First-principles data

K5AuO2Te [P4/mmm, no. 123], Au-site Pt (PtAu), 1 in 4 by r2SCAN+rVV10 => net spin moment of the cell 1 μB, largest spin moment on one atom 0.439 μB
ordered PbS0.25Se0.5Te0.25 [R3m, no. 160], Pb-site Sb (SbPb) (next to 3 Se and 3 Te), 1 in 16 by HSE06 (remark: doubtful: it includes the strain energy of another functional's geometry) => substitution energy 1.60 eV